{"compound": "V4Pd", "space_group": "Fmmm", "method": "DFT-r2SCAN", "minimum V–V interatomic distance [Å]": 2.50, "nearest-neighbour V–Pd distance [Å]": 2.64}
{"compound": "rhombohedral Pt3Ti2Zn2", "space_group": "R-3m, No. 166", "method": "DFT-r2SCAN", "small-sphere absorption in water over the 400–700 nm range [μm²/μm³]": 13, "small-sphere absorption in water over the 700–1350 nm range [μm²/μm³]": 5.2}
{"compound": "Cu2InGaS4", "space_group": "I-42m", "method": "DFT-HSE06", "theoretical E_gap [eV]": 1.4}
{"compound": "tetragonal CoPdZr4", "space_group": "P4/mcc, No. 124", "method": "DFT-r2SCAN", "volume per atom [Å3/atom]": 19}